{"compound": "Ba4Sm2Cu2O9", "space_group": "P-4n2, No. 118", "method": "r2SCAN+U", "maximum atomic-sphere spin moment excluding 4f moments [μB]": 0.58, "energy by which the best altermagnetic configuration is favored over the best non-altermagnetic one [meV per magnetic atom]": -113}
{"compound": "NdCr2Si2", "space_group": "I4/mmm, No. 139", "method": "r²SCAN", "maximum atomic-sphere spin moment excluding 4f moments [μB]": 3.04}
{"compound": "Nd4MnOSe6", "space_group": "P6_3mc, No. 186", "method": "r²SCAN", "maximum atomic-sphere spin moment excluding 4f moments [μB]": 4.34, "avg. spin splitting (VBM − 1 eV to VBM) [eV]": 0.016, "average spin splitting in the lowest 1 eV of unoccupied states [eV]": 0.011, "energy by which the best altermagnetic configuration is favored over the best non-altermagnetic one [meV per magnetic atom]": 0.0}
{"compound": "PrCo2B2C", "space_group": "I4/mmm, No. 139", "method": "r²SCAN", "maximum atomic-sphere spin moment excluding 4f moments [μB]": 1.20}
{"compound": "ErCr4Al8", "space_group": "I4/mmm, No. 139", "method": "r²SCAN", "maximum atomic-sphere spin moment excluding 4f moments [μB]": 2.87, "energy by which the best altermagnetic configuration is favored over the best non-altermagnetic one [meV per magnetic atom]": -206}
{"compound": "Tm2Fe12P7", "space_group": "P-6, No. 174", "method": "r²SCAN", "maximum atomic-sphere spin moment excluding 4f moments [μB]": 2.71}
{"compound": "Er2FeSi2", "space_group": "C2/m, No. 12", "method": "r²SCAN", "maximum atomic-sphere spin moment excluding 4f moments [μB]": 2.29}
{"compound": "TbCrO4", "space_group": "I41/a", "method": "r2SCAN+U", "maximum atomic-sphere spin moment excluding 4f moments [μB]": 0.80}
{"compound": "BaTm2NiO5", "space_group": "Pnma, No. 62", "method": "r2SCAN+U", "maximum atomic-sphere spin moment excluding 4f moments [μB]": 1.61, "energy by which the best altermagnetic configuration is favored over the best non-altermagnetic one [meV per magnetic atom]": -0.8}
{"compound": "DyMn2", "space_group": "Fd-3m, No. 227", "method": "r²SCAN", "maximum atomic-sphere spin moment excluding 4f moments [μB]": 3.86, "energy by which the best altermagnetic configuration is favored over the best non-altermagnetic one [meV per magnetic atom]": -20}
{"compound": "Tb3CoGaS7", "space_group": "P63", "method": "r²SCAN", "maximum atomic-sphere spin moment excluding 4f moments [μB]": 2.43, "energy by which the best altermagnetic configuration is favored over the best non-altermagnetic one [meV per magnetic atom]": -1.6}
{"compound": "HoCrTeO6", "space_group": "P-31c, No. 163", "method": "r2SCAN+U", "maximum atomic-sphere spin moment excluding 4f moments [μB]": 2.42}